We ran MACE-MPA-0 (machine-learned potential) on Mn3Fe3Ge2 (Amm2) and found that its polycrystalline shear modulus in the Voigt-Reuss-Hill approximation is 58.81 GPa and its E<sub>VRH</sub> is 146.3 GPa.
When Li<sub>4</sub>MgHg<sub>2</sub>Ge (R3m, no. 160) is calculated with PET-MAD-S 1.6 (machine-learned potential), the polycrystalline shear modulus in the Voigt-Reuss-Hill approximation is 15.44 GPa, the E<sub>VRH</sub> is 41.07 GPa, the C11 is 75.34 GPa, the C12 is 26.44 GPa, the C13 is 16.35 GPa and the C33 is 92.71 GPa.